Zr3Ni [Cmcm] was studied in r²SCAN, where its number of 4d electrons per zirconium atom in filled states equals 3.1, its Zr 4d-band center vs. EF (occupied states) equals -1.61 eV, its number of 3d electrons per nickel atom in filled states equals 8.8 and its Ni 3d-band center vs. EF (occupied states) equals -2.58 eV. BaHgSnS4 [Pnn2] was studied in r2SCAN+rVV10, where its number of 5p electrons per tin atom in filled states equals 2.0, its number of 3p electrons per sulfur atom in filled states equals 4.9 and its occupied S 3p band centre relative to the VBM equals -1.83 eV. tetragonal GaFe₅Ta₂B₂ [P4/mbm] was studied in r²SCAN, where its number of 4p electrons per gallium atom in filled states equals 2.6, its Ga 4p-band center vs. EF (occupied states) equals -3.73 eV, its number of 2p electrons per boron atom in filled states equals 2.7 and its B 2p-band center vs. EF (occupied states) equals -4.31 eV. monoclinic Nb₉O₂₅As [C2] was studied in r²SCAN, where its number of 2p electrons per oxygen atom in filled states equals 4.8 and its occupied O 2p band centre relative to the VBM equals -2.35 eV. orthorhombic NiMn₃P₂ [Pmc2₁] was studied in r²SCAN, where its number of 3d electrons per manganese atom in filled states equals 5.7, its Mn 3d-band center vs. EF (occupied states) equals -3.10 eV, its number of 3d electrons per nickel atom in filled states equals 8.9, its Ni 3d-band center vs. EF (occupied states) equals -2.58 eV, its number of 3p electrons per phosphorus atom in filled states equals 4.1 and its P 3p-band center vs. EF (occupied states) equals -5.16 eV. rhombohedral HfIn₄Te₄ [R-3] was studied in r2SCAN+rVV10, where its number of 5p electrons per tellurium atom in filled states equals 4.3 and its occupied Te 5p band centre relative to the VBM equals -2.73 eV. monoclinic BeTlNaI₄ [P2₁/m] was studied in r2SCAN+rVV10, where its number of 6s electrons per thallium atom in filled states equals 2.0, its occupied Tl 6s band centre relative to the VBM equals -4.00 eV, its number of 6p electrons per thallium atom in filled states equals 0.9, its number of 5p electrons per iodine atom in filled states equals 5.3 and its occupied I 5p band centre relative to the VBM equals -1.45 eV. triclinic C₁₂H₁₉Cl₃N₂O [P1] was studied in r2SCAN+rVV10, where its number of 2p electrons per nitrogen atom in filled states equals 3.8, its occupied N 2p band centre relative to the VBM equals -6.60 eV, its number of 3p electrons per chlorine atom in filled states equals 5.3 and its occupied Cl 3p band centre relative to the VBM equals -2.52 eV.